Task: estimate the GGA-PBE result for a 2D form of GaInSe2 (remark: doubtful).
Answer: EA 4.41 eV

Task: estimate the GGA-PBEsol result for a sheet of AuBr (+3% uniaxial strain in its plane, at right angles to a shortest lattice vector).
Answer: EA 3.36 eV

Q: What does GGA-PBEsol give for a sheet of WMoO6 (remark: doubtful)?
A: The EA is 7.09 eV.

Q: What does HSE06@PBE give for a sheet of Sn2PtS4Se2?
A: The EA is 4.65 eV.

Q: What does r²SCAN give for a 2D form of Ti2Se3S (+1.5% in-plane biaxial strain)?
A: The EA is 5.71 eV.

Q: What does PBE+D3(BJ) give for a 2D form of boron antimonide (BSb) (+2.4% in-plane biaxial strain)?
A: The EA is 4.23 eV.

Q: What does GGA-PBE give for a 2D form of Sn2SeS?
A: The EA is 3.16 eV.

Q: What does GGA-PBE give for a sheet of GeBiSbTe4 (+4% uniaxial strain in its plane, at right angles to a shortest lattice vector, other dimensions held)?
A: The EA is 4.52 eV.

Q: What does HSE give for a 2D form of PtAsF (in-plane uniaxial ε = +0.75%, ⊥ shortest lattice translation) (remark: doubtful)?
A: The EA is 4.07 eV.

Q: What does GGA-PBE give for a 2D form of Bi4Sb2Se9?
A: The EA is 5.28 eV.

Task: estimate the r²SCAN result for a 2D form of Mo2SeS3 (-1.6% in-plane biaxial strain) (remark: doubtful).
Answer: EA 3.74 eV

Q: What does HSE06@PBE give for a 2D form of Bi2Te2Se (remark: doubtful)?
A: The EA is 4.21 eV.

Q: What does HSE06@PBE give for a 2D form of ZrHf4S10?
A: The EA is 4.77 eV.

Q: What does r²SCAN give for a 2D form of MoWS2Se2 (+0.8% in-plane biaxial strain)?
A: The EA is 3.91 eV.

Q: What does LDA give for a 2D form of gallium selenide (GaSe) (-2% in-plane biaxial strain)?
A: The EA is 3.66 eV.

Q: What does GGA-PBE give for a 2D form of ReNbS4 (+2.4% in-plane biaxial strain)?
A: The EA is 4.83 eV.

Q: What does HSE give for a 2D form of TiSSe (constrained to the SnSSe lattice) (remark: doubtful)?
A: The EA is 5.26 eV.

Task: estimate the GGA-PBEsol result for a 2D form of GeSb2SeTe3 (remark: doubtful).
Answer: EA 4.78 eV

Task: estimate the RPBE result for a 2D form of Ga2SeS (remark: doubtful).
Answer: EA 3.92 eV

Q: What does PW91 give for a 2D form of GeSSe (remark: doubtful)?
A: The EA is 5.57 eV.

Q: What does GGA-PBEsol give for a 2D form of lead sulfide (PbS)?
A: The EA is 2.88 eV.

Task: estimate the LDA result for a 2D form of Sb2AsPS8.
Answer: EA 4.94 eV

Q: What does GGA-PBEsol give for a 2D form of Hf3S5Te (+6% in-plane biaxial strain) (remark: doubtful)?
A: The EA is 4.81 eV.

Q: What does WC give for a 2D form of BiSb5Te9 (uniaxial ε = +1% along the shortest lattice translation)?
A: The EA is 4.35 eV.

Task: estimate the PBEsol+D3 result for a 2D form of Bi2AsSb3Se4Te5 (uniaxial ε = +2.4% along the shortest lattice translation) (remark: doubtful).
Answer: EA 4.42 eV

Task: estimate the GGA-PBEsol result for a sheet of Bi2Te3.
Answer: EA 4.44 eV

Task: estimate the GGA-PBE result for a sheet of WReS2Se2 (remark: doubtful).
Answer: EA 3.86 eV

Q: What does LDA give for a sheet of WSSe?
A: The EA is 4.08 eV.

Q: What does GGA-PBEsol give for a 2D form of ZrHf4Se10 (+1.2% in-plane biaxial strain)?
A: The EA is 5.06 eV.

Task: estimate the LDA result for a 2D form of Ni2CdBr6 (uniaxially strained in-plane by +2%, normal to a shortest lattice vector, remaining dimensions unchanged).
Answer: EA 5.43 eV

Task: estimate the GGA-PBE result for a 2D form of SnGeSeTe (in-plane uniaxial ε = -0.8%, ⊥ shortest lattice translation) (remark: doubtful).
Answer: EA 3.15 eV

Q: What does GGA-PBEsol give for a sheet of Hf2Se3S?
A: The EA is 5.12 eV.